Computed values

| Formula | Symmetry | Method | Shear modulus (Hill average) [GPa] | Young's modulus (Hill average) [GPa] | Elastic constant C11 [GPa] | Elastic constant C12 [GPa] | Elastic constant C13 [GPa] | Elastic constant C33 [GPa] |
|---|---|---|---|---|---|---|---|---|
| Mn-Ni-Zn compound Mn$_2$NiZn | P4/mmm, no. 123 | PET-OMat-S (machine-learned potential) | 45.91 | 123.8 | 160.2 | 125.8 | 127.1 | 143.7 |